First-principles data

According to r2SCAN, Nb₄Mo₂Ge₃C₃ [C2/c] has a 4p orbital population per Ge atom (occupied states) of 2.7, a normalized first moment of the occupied Ge 4p projected density of states about EF of -3.48 eV, a 2p orbital population per C atom (occupied states) of 3.1 and a normalized first moment of the occupied C 2p projected density of states about EF of -4.99 eV.

According to r2SCAN, YZrNi₄ [F4̄3m] has a 4d orbital population per Y atom (occupied states) of 2.4, a normalized first moment of the occupied Y 4d projected density of states about EF of -2.80 eV, a 4d orbital population per Zr atom (occupied states) of 3.1, a normalized first moment of the occupied Zr 4d projected density of states about EF of -2.60 eV, a 3d orbital population per Ni atom (occupied states) of 8.8 and a normalized first moment of the occupied Ni 3d projected density of states about EF of -2.17 eV.